DFT results

amorphous SiO2 surface bearing 4.1 OH groups per nm², RuO4 adsorbed on a full inhibitor layer of 2,2,6,6-tetramethyl-3,5-heptanedione (enol) (bound by Hthd + OH* → C11H19O2* + H2O; 1.4 per nm²), supercell area of 1.45 nm² / r²SCAN+rVV10 (remark: one patch of a glass that a learned potential made; the reference layer relaxed to a lower form; the slab has a lower form) / shortest distance from the molecule's Ru to the surface's O 3.04 angstrom / vertical distance of the precursor's Ru above the undisturbed layer's highest heavy atom -1.9 angstrom / adsorbate net charge from Bader analysis -0.09 e